DFT results

Q: What does DFT (PBEsol) give for a (110)-oriented slab of PbZrF$_{6}$ (thickness ≈ 9 Å, H substituted for the outermost F)?
A: The calculated band gap is 2.88 eV.

Q: What does HSE06 hybrid DFT give for the point defect $\mathrm{V_{Te}}$[0] (site 1 of 2) in monoclinic Mg$_{3}$Cd$_{3}$S$_{4}$Te$_{2}$ in Pm (periodic cell with 48 atoms)?
A: The mean outward shift of the defect site's first shell of neighbours is -0.230 Å and the largest shift of a host atom is 0.751 Å.

Task: estimate the MGGAC result for tetragonal Sc$_{3}$HfCu$_{2}$ in P4mm.
Answer: density of states within about 0.2 eV of the Fermi level 1.018 states/eV per atom, spin polarisation near the Fermi level 21.75 % and largest spin moment on one atom 0.347 μB

Q: What does DFT (PBEsol) give for the point defect $\mathrm{Mo_{Ta}}$ (site 3 of 3) in rhombohedral Ta$_{3}$WO$_{6}$ in R3 (1 out of 12)?
A: The substitution energy is 0.18 eV.